Simulation summary

Formula, Symmetry, System, Theory, Remark, Defect formation energy [eV]
tetragonal Zr5Ag, "P4/mmm, no. 123", "H_i (q = 0), Ag-rich environment, 24 atoms per supercell", PET-MAD-S 1.6 (machine-learned potential), -, -0.8
Hf2PtSe4Te2, -, "neutral Pt-on-Se antisite (site 3 of 4) in a sheet, 27-atom cell, from the pure elements", PET-MAD-S 1.6 (machine-learned potential), -, 2.0
HfPt2Si2, I4/mmm, "neutral Hf vacancy, 25-atom cell, from the pure elements", TPSS, doubtful: it includes the strain energy of another functional's geometry, 2.3
tetragonal Al2CO, "P-4m2, no. 115", "V_O (q = 0), 32-atom cell, chemical potentials of the pure elements", SevenNet-l3i5 (machine-learned potential), -, 6.4
Y2Zr2N3, P-1, "neutral N vacancy (next to 3 Y and 3 Zr), 35-atom cell, from the pure elements", HSE06, doubtful: it includes the strain energy of another functional's geometry, 4.2
trigonal HfZr2B6, "P-31m, no. 162", "V_Zr (q = 0), 27-atom cell, chemical potentials of the pure elements", LDA, doubtful: it includes the strain energy of another functional's geometry, 6.3
Sr2CaPd4In3, P-4m2, "neutral Pd vacancy (site 2 of 3), 30-atom cell, from the pure elements", PBEsol, doubtful: it relaxed to a cell whose proportions differ from the given one's by over 8%, 0.9
PdNiCuIn2, P3m1, "neutral Cu-on-Pd antisite (next to 3 Cu, 5 In and 3 Ni), 30-atom cell, from the pure elements", r2SCAN, -, 0.8